First-principles data

LAK on r2SCAN geometries gives an O atom (neighbours Ga at 1.85 Å (which has 4 O), Ga at 1.88 Å (4 O), Zn at 2.05 Å (5 O); 2.89 Å from the defect) at an O vacancy with one H 3.7 Å away (charge 0; as H on metal; the missing O was bonded to 1 In and 2 Ga; the metals nearest to the vacant site are In at 1.7 Å, Ga at 1.8 Å, In at 2.7 Å, Ga at 2.8 Å and Ga at 3.2 Å) in non-crystalline In–Ga–Zn oxide with [In]:[Ga]:[Zn] = 1:2:1 (remark: not checked against measurements; a learned potential made the glass; it may ionize in a larger cell; this form is never the stable one in HSE06) an isotropic ¹⁷O hyperfine coupling of -103 MHz, a principal ¹⁷O hyperfine value (smallest in size) of -91.0 MHz, a principal ¹⁷O hyperfine value (middle in size) of -92.0 MHz and a principal ¹⁷O hyperfine value (largest in size) of -125 MHz.
HSE06 on r2SCAN geometries gives an O atom (neighbours Ga at 1.83 Å (which has 2 O), In at 2.07 Å (5 O), In at 2.08 Å (5 O); 2.58 Å from the defect) at an O vacancy holding one H (charge 0; as H on metal; the missing O was bonded to 3 In; nearest metals Ga at 2.0 Å, In at 2.3 Å, In at 2.3 Å, In at 2.6 Å and In at 3.7 Å) in non-crystalline In–Ga–Zn oxide with [In]:[Ga]:[Zn] = 4:1:1 (remark: not checked against measurements; a learned potential made the glass; the structure isn't a minimum in HSE06; it may ionize in a larger cell; this form is never the stable one in HSE06) an isotropic ¹⁷O hyperfine coupling of -21.4 MHz, a principal ¹⁷O hyperfine value (smallest in size) of -9.2 MHz, a principal ¹⁷O hyperfine value (middle in size) of -9.5 MHz and a principal ¹⁷O hyperfine value (largest in size) of -45.6 MHz.
LAK on r2SCAN geometries predicts that an O atom (neighbours Zn at 1.95 Å (which has 4 O), Zn at 2.00 Å (4 O), Zn at 2.11 Å (4 O), In at 2.52 Å (4 O); 4.33 Å from the defect) at an O vacancy holding one H (charge 0; as H on metal; the missing O was bonded to 1 In, 1 Ga and 2 Zn; nearest metals Ga at 1.9 Å, Zn at 2.0 Å, Zn at 2.3 Å, In at 2.8 Å and Ga at 3.6 Å) in non-crystalline In–Ga–Zn oxide with [In]:[Ga]:[Zn] = 1:3:6 (remark: not checked against measurements; a learned potential made the glass; it may ionize in a larger cell; this form is never the stable one in HSE06) has an isotropic ¹⁷O hyperfine coupling of -150 MHz, a principal ¹⁷O hyperfine value (smallest in size) of -137 MHz, a principal ¹⁷O hyperfine value (middle in size) of -138 MHz and a principal ¹⁷O hyperfine value (largest in size) of -176 MHz.
LAK on r2SCAN geometries predicts that an O atom (neighbours Ga at 1.83 Å (which has 3 O), Zn at 1.96 Å (4 O), In at 2.12 Å (5 O); 3.17 Å from the defect) at an O vacancy holding one H (charge 0; as H on metal; the missing O was bonded to 2 Ga and 1 Zn; nearest metals Ga at 1.7 Å, Zn at 1.9 Å, Ga at 2.3 Å, Zn at 3.0 Å and In at 3.4 Å) in non-crystalline In–Ga–Zn oxide with [In]:[Ga]:[Zn] = 2:1:2 (remark: not checked against measurements; a learned potential made the glass; it may ionize in a larger cell; this form is never the stable one in HSE06) has an isotropic ¹⁷O hyperfine coupling of -65.6 MHz, a principal ¹⁷O hyperfine value (smallest in size) of -56.1 MHz, a principal ¹⁷O hyperfine value (middle in size) of -56.8 MHz and a principal ¹⁷O hyperfine value (largest in size) of -83.7 MHz.
LAK on r2SCAN geometries predicts that an O atom (neighbours Zn at 1.87 Å (which has 2 O), Zn at 1.89 Å (4 O), Zn at 1.89 Å (4 O); 5.05 Å from the defect) at an O vacancy holding one H (charge 0; as H on metal; the missing O was bonded to 2 Ga and 1 Zn; nearest metals Ga at 1.7 Å, Zn at 2.0 Å, Ga at 2.9 Å, Zn at 3.0 Å and Zn at 3.3 Å) in amorphous Ga-Zn-O with Ga:Zn = 1:5 (remark: not checked against measurements; a learned potential made the glass; it may ionize in a larger cell; this form is never the stable one in HSE06) has an isotropic ¹⁷O hyperfine coupling of -57.0 MHz, a principal ¹⁷O hyperfine value (smallest in size) of -50.6 MHz, a principal ¹⁷O hyperfine value (middle in size) of -50.9 MHz and a principal ¹⁷O hyperfine value (largest in size) of -69.5 MHz.
LAK on r2SCAN geometries predicts that an O atom (neighbours Zn at 1.95 Å (which has 2 O), Zn at 2.06 Å (4 O), In at 2.23 Å (6 O), In at 2.28 Å (6 O); 3.77 Å from the defect) at an O vacancy holding one H (charge 0; as H on metal; the missing O was bonded to 1 In and 2 Zn; nearest metals Zn at 1.9 Å, In at 2.2 Å, Zn at 2.2 Å, In at 2.8 Å and Zn at 3.1 Å) in non-crystalline In–Ga–Zn oxide with [In]:[Ga]:[Zn] = 2:1:3 (remark: not checked against measurements; a learned potential made the glass; it may ionize in a larger cell; this form is never the stable one in HSE06) has an isotropic ¹⁷O hyperfine coupling of -64.7 MHz, a principal ¹⁷O hyperfine value (smallest in size) of -54.7 MHz, a principal ¹⁷O hyperfine value (middle in size) of -54.9 MHz and a principal ¹⁷O hyperfine value (largest in size) of -84.5 MHz.
HSE06 on r2SCAN geometries predicts that an O atom (neighbours Ga at 1.89 Å (which has 5 O), Ga at 1.91 Å (3 O), Ga at 2.03 Å (5 O), Zn at 2.38 Å (5 O); 2.5 Å from the defect) at an O vacancy with two H 2.3 and 2.4 Å away (charge +1; as H2; the missing O was bonded to 3 Ga; the metals nearest to the vacant site are Ga at 1.7 Å, Ga at 2.6 Å, Ga at 2.8 Å, Ga at 2.9 Å and Ga at 3.4 Å) in amorphous Ga-Zn oxide (Ga:Zn = 5:1) (remark: not checked against measurements; a learned potential made the glass; this form is never the stable one in HSE06) has an isotropic ¹⁷O hyperfine coupling of -65.7 MHz, a principal ¹⁷O hyperfine value (smallest in size) of -55.3 MHz, a principal ¹⁷O hyperfine value (middle in size) of -56.1 MHz and a principal ¹⁷O hyperfine value (largest in size) of -85.6 MHz.
LAK on r2SCAN geometries predicts that an O atom (neighbours Zn at 1.94 Å (which has 4 O), Zn at 2.13 Å (4 O), In at 2.17 Å (4 O), In at 2.17 Å (5 O); 5.19 Å from the defect) at an O vacancy (charge +1; the missing O was bonded to 1 In, 1 Ga and 2 Zn; nearest metals Ga at 2.0 Å, In at 2.1 Å, Zn at 2.7 Å, Zn at 2.8 Å and In at 3.3 Å) in InGaZnO4 (amorphous, low density, 4.75 g/cm³) (remark: not checked against measurements; a learned potential made the glass; this form is never the stable one in HSE06) has an isotropic ¹⁷O hyperfine coupling of -69.4 MHz, a principal ¹⁷O hyperfine value (smallest in size) of -59.3 MHz, a principal ¹⁷O hyperfine value (middle in size) of -59.6 MHz and a principal ¹⁷O hyperfine value (largest in size) of -89.2 MHz.
HSE06 on r2SCAN geometries gives an O atom (neighbours Ga at 1.89 Å (which has 3 O), Zn at 1.99 Å (4 O), Zn at 2.03 Å (5 O), Zn at 2.22 Å (4 O); 3.15 Å from the defect) at an O vacancy (charge +1; the missing O was bonded to 2 Ga and 1 Zn; nearest metals Zn at 1.4 Å, Ga at 2.1 Å, Ga at 2.5 Å, Ga at 2.7 Å and Ga at 3.3 Å) in amorphous Ga-Zn-O with Ga:Zn = 1:2 (remark: not checked against measurements; a learned potential made the glass; this form is never the stable one in HSE06) an isotropic ¹⁷O hyperfine coupling of -52.8 MHz, a principal ¹⁷O hyperfine value (smallest in size) of -37.6 MHz, a principal ¹⁷O hyperfine value (middle in size) of -38.1 MHz and a principal ¹⁷O hyperfine value (largest in size) of -82.8 MHz.
HSE06 on r2SCAN geometries gives an O atom (neighbours Ga at 1.87 Å (which has 4 O), Ga at 1.88 Å (4 O), Ga at 1.89 Å (3 O); 3.6 Å from the defect) at an O vacancy holding one H (charge 0; as H on metal; the missing O was bonded to 3 Ga; nearest metals Ga at 1.9 Å, Ga at 2.1 Å, Ga at 2.3 Å, Ga at 3.1 Å and Ga at 3.1 Å) in non-crystalline Ga2O3 (remark: not checked against measurements; a learned potential made the glass; this form is never the stable one in HSE06) an isotropic ¹⁷O hyperfine coupling of -103 MHz, a principal ¹⁷O hyperfine value (smallest in size) of -93.0 MHz, a principal ¹⁷O hyperfine value (middle in size) of -94.0 MHz and a principal ¹⁷O hyperfine value (largest in size) of -121 MHz.
r2SCAN meta-GGA predicts that an O atom (neighbours Ga at 1.98 Å (which has 3 O), In at 2.17 Å (5 O), Zn at 2.17 Å (3 O), In at 2.21 Å (6 O); 2.8 Å from the defect) at an O vacancy with one H 3.4 Å away (charge 0; as H on metal; the missing O was bonded to 3 In and 1 Zn; the metals nearest to the vacant site are Ga at 1.7 Å, In at 1.8 Å, In at 2.3 Å, Zn at 2.9 Å and In at 3.6 Å) in non-crystalline In–Ga–Zn oxide with [In]:[Ga]:[Zn] = 2:1:1 (remark: not checked against measurements; a learned potential made the glass; this form is never the stable one in HSE06) has an isotropic ¹⁷O hyperfine coupling of -76.0 MHz, a principal ¹⁷O hyperfine value (smallest in size) of -65.0 MHz, a principal ¹⁷O hyperfine value (middle in size) of -65.0 MHz and a principal ¹⁷O hyperfine value (largest in size) of -99.0 MHz.
LAK on r2SCAN geometries predicts that an O atom (neighbours Ga at 1.81 Å (which has 4 O), Zn at 1.94 Å (4 O), Zn at 1.96 Å (3 O); 2.27 Å from the defect) at an O vacancy (charge +1; the missing O was bonded to 2 Ga and 2 Zn; nearest metals Zn at 1.8 Å, Zn at 1.8 Å, Ga at 2.1 Å, Ga at 2.4 Å and Ga at 3.5 Å) in amorphous Ga-Zn-O with Ga:Zn = 2:1 (remark: not checked against measurements; a learned potential made the glass; this form is never the stable one in HSE06) has an isotropic ¹⁷O hyperfine coupling of -81.0 MHz, a principal ¹⁷O hyperfine value (smallest in size) of -71.0 MHz, a principal ¹⁷O hyperfine value (middle in size) of -72.0 MHz and a principal ¹⁷O hyperfine value (largest in size) of -99.0 MHz.
LAK on r2SCAN geometries gives an O atom (neighbours Ga at 1.90 Å (which has 4 O), In at 2.21 Å (5 O), In at 2.21 Å (6 O), In at 2.44 Å (4 O); 3.49 Å from the defect) at an O vacancy holding one H (charge 0; as H on metal; the missing O was bonded to 1 In and 2 Ga; nearest metals Ga at 1.7 Å, In at 2.1 Å, Ga at 2.4 Å, In at 3.0 Å and Ga at 3.6 Å) in amorphous In-Ga-O with In:Ga = 1:2 (remark: not checked against measurements; a learned potential made the glass; it may ionize in a larger cell; this form is never the stable one in HSE06) an isotropic ¹⁷O hyperfine coupling of -121 MHz, a principal ¹⁷O hyperfine value (smallest in size) of -107 MHz, a principal ¹⁷O hyperfine value (middle in size) of -107 MHz and a principal ¹⁷O hyperfine value (largest in size) of -148 MHz.
r2SCAN meta-GGA predicts that an O atom (neighbours Zn at 2.05 Å (which has 4 O), Zn at 2.10 Å (4 O), In at 2.13 Å (3 O), In at 2.16 Å (5 O); 3.5 Å from the defect) at an O vacancy holding one H (charge 0; as H on metal; the missing O was bonded to 3 In and 1 Zn; nearest metals In at 1.9 Å, In at 2.4 Å, Zn at 2.5 Å, In at 2.6 Å and Zn at 3.6 Å) in amorphous In-Ga-Zn oxide (In:Ga:Zn = 4:2:3) (remark: not checked against measurements; a learned potential made the glass; it may ionize in a larger cell; this form is never the stable one in HSE06) has an isotropic ¹⁷O hyperfine coupling of -56.3 MHz, a principal ¹⁷O hyperfine value (smallest in size) of -45.2 MHz, a principal ¹⁷O hyperfine value (middle in size) of -45.7 MHz and a principal ¹⁷O hyperfine value (largest in size) of -78.0 MHz.
LAK on r2SCAN geometries gives an O atom (neighbours Zn at 1.88 Å (which has 3 O), Zn at 1.92 Å (4 O), Zn at 1.98 Å (4 O); 3.53 Å from the defect) at an O vacancy holding one H (charge 0; as H on metal; the missing O was bonded to 1 In and 3 Zn; nearest metals Zn at 1.6 Å, In at 2.1 Å, Zn at 2.1 Å, Zn at 2.1 Å and Zn at 3.1 Å) in amorphous In-Zn-O with In:Zn = 1:3 (remark: not checked against measurements; a learned potential made the glass; it may ionize in a larger cell; this form is never the stable one in HSE06) an isotropic ¹⁷O hyperfine coupling of -32.1 MHz, a principal ¹⁷O hyperfine value (smallest in size) of -23.2 MHz, a principal ¹⁷O hyperfine value (middle in size) of -23.4 MHz and a principal ¹⁷O hyperfine value (largest in size) of -49.8 MHz.
HSE06 on r2SCAN geometries predicts that an O atom (neighbours In at 2.14 Å (which has 5 O), In at 2.23 Å (6 O), In at 2.30 Å (6 O), In at 2.33 Å (4 O); 2.84 Å from the defect) at an O vacancy with one H 3.3 Å away (charge 0; as H on metal; the missing O was bonded to 1 In and 2 Zn; the metals nearest to the vacant site are In at 2.0 Å, In at 2.0 Å, In at 2.6 Å, In at 2.7 Å and In at 3.8 Å) in amorphous In-Zn-O with In:Zn = 2:1 (remark: not checked against measurements; a learned potential made the glass; it may ionize in a larger cell; this form is never the stable one in HSE06) has an isotropic ¹⁷O hyperfine coupling of -54.1 MHz, a principal ¹⁷O hyperfine value (smallest in size) of -44.8 MHz, a principal ¹⁷O hyperfine value (middle in size) of -45.3 MHz and a principal ¹⁷O hyperfine value (largest in size) of -72.3 MHz.
LAK on r2SCAN geometries predicts that an O atom (neighbours Ga at 1.87 Å (which has 4 O), Ga at 1.92 Å (4 O), Ga at 1.93 Å (3 O); 2.7 Å from the defect) at an O vacancy holding one H (charge 0; as H on metal; the missing O was bonded to 1 In and 2 Ga; nearest metals Ga at 1.7 Å, In at 2.2 Å, Ga at 2.9 Å, Ga at 3.2 Å and Ga at 3.6 Å) in non-crystalline In–Ga–Zn oxide with [In]:[Ga]:[Zn] = 1:4:1 (remark: not checked against measurements; a learned potential made the glass; it may ionize in a larger cell; this form is never the stable one in HSE06) has an isotropic ¹⁷O hyperfine coupling of -149 MHz, a principal ¹⁷O hyperfine value (smallest in size) of -134 MHz, a principal ¹⁷O hyperfine value (middle in size) of -135 MHz and a principal ¹⁷O hyperfine value (largest in size) of -176 MHz.
r2SCAN meta-GGA gives an O atom (neighbours Ga at 1.91 Å (which has 3 O), Zn at 1.95 Å (4 O), In at 2.16 Å (6 O); 2.86 Å from the defect) at an O vacancy with one H 2.2 Å away (charge 0; as H on metal; the missing O was bonded to 2 In and 1 Ga; the metals nearest to the vacant site are In at 1.7 Å, Ga at 1.9 Å, In at 2.9 Å, Zn at 3.2 Å and In at 3.4 Å) in amorphous In-Ga-Zn oxide (In:Ga:Zn = 3:1:1) (remark: not checked against measurements; a learned potential made the glass; it may ionize in a larger cell; this form is never the stable one in HSE06) an isotropic ¹⁷O hyperfine coupling of -97.0 MHz, a principal ¹⁷O hyperfine value (smallest in size) of -81.0 MHz, a principal ¹⁷O hyperfine value (middle in size) of -82.0 MHz and a principal ¹⁷O hyperfine value (largest in size) of -126 MHz.
r2SCAN meta-GGA predicts that an O atom (neighbours In at 2.07 Å (which has 5 O), In at 2.15 Å (6 O), In at 2.33 Å (7 O), In at 2.38 Å (7 O); 3.71 Å from the defect) at an O vacancy holding one H (charge 0; as H on metal; the missing O was bonded to 2 In and 2 Ga; nearest metals In at 1.8 Å, Ga at 2.1 Å, In at 2.5 Å, Ga at 2.9 Å and In at 3.0 Å) in amorphous In-Ga oxide (In:Ga = 2:1) (remark: not checked against measurements; a learned potential made the glass; it may ionize in a larger cell; this form is never the stable one in HSE06) has an isotropic ¹⁷O hyperfine coupling of -27.0 MHz, a principal ¹⁷O hyperfine value (smallest in size) of -18.0 MHz, a principal ¹⁷O hyperfine value (middle in size) of -18.1 MHz and a principal ¹⁷O hyperfine value (largest in size) of -44.8 MHz.